Formula & System & Theory & Remark & (0/2−) CTL below the CBM [eV] & (0/2−) CTL above the VBM [eV] \\
\hline
O interstitial defect in amorphous InGaZnO4, cooling rate = 270 K/ps & at a site where it rests at charge 0 as a peroxide ion, with O bonded to In at 2.18 Å, In at 2.21 Å, and O bonded to In at 2.11 Å & DD-PBE0 & a learned potential made the glass; not checked against measurements, and a related check on crystals missed; one site in one model & 1.28 & 2.33 \\